Calculated properties

- Sn2AsS (R-3m), compare: mixture: PBE against the same mixture PBE energy relative to the mixture of competing phases 74 meV per atom